Formula	Space group	Case	Functional	Cell parameter a [Å]	Cell parameter along the c axis [Å]	Density [g cm⁻³]	Average nearest-neighbor distance [Å]	Distance from nitrogen to the closest atom in its first coordination shell [Å]	Longest N–X distance (X = first-shell neighbor) [Å]
Sc₃In₂N₅	I4/mmm, no. 139	+1.5% biaxial strain in the (001) plane	PBE	3.293	22.76	5.848	2.245	2.182	2.347